Crystal & Symmetry & Case & Functional & Remark & Result \\
\hline
4H-SiC & - & C-on-Si antisite adjacent to B substituting for Si, 4H polytype, charge +1, on the Si site with 4 C at 1.88 to 1.89 Å, atom: B with 3 C at 1.63 Å, part of the defect & HSE06 ΔSCF on r²SCAN geometries & such values missed their lab check, which had only other elements & core-level B 1s binding-energy shift (relative to B on Si's site at charge -1) 1.27 eV \\
gas-phase protolysis Pt(CH3)CpF2 + HF → PtCpF3 + CH4 & - & - & CCSD(T)//ωB97X-D3(BJ) & the same calculation in ωB97M-V missed its lab check on activation energies; its basis overbinds saddles with such heavy atoms, so the barrier is probably too low & activation enthalpy at 298 K (from separated reactants, singlet path) 226.6 kJ/mol \\
zinc blende SiGe & F4̄3m & O in an interstitial position adjacent to H in an interstitial position, ordered alloy, total magnetic moment 1 μB for q = 0 and 0 μB for q = -1 & DD-r²SCAN & one charge is never the lowest (negative U); such values missed their lab check & effective phonon energy (charge 0, along the 0/-1 configuration coordinate) 16 meV; relaxation energy (charge -1, from the geometry of charge 0) 0.48 eV; Huang Rhys factor (charge -1, from the geometry of charge 0) 20; effective phonon energy (charge -1, along the 0/-1 configuration coordinate) 24 meV \\
amorphous oxide with a metal composition of In:Ga:Zn = 3:2:1 & - & O atom (bonded to 1 In, 1 Ga and 1 Zn; 3.52 Å from the defect) at interstitial H (charge -1; as a hydroxyl; nearest metals Ga at 2.4 Å, In at 2.5 Å, In at 2.8 Å, In at 3.0 Å and In at 3.6 Å) & HSE06 on r²SCAN geometries & such values missed their lab check; a learned potential made the glass; it may ionize in a larger cell; metals trap two of the electrons, and in HSE06 such forms are almost never as stable as charge +1 & quadrupole coupling C_Q of ¹⁷O 4.15 MHz \\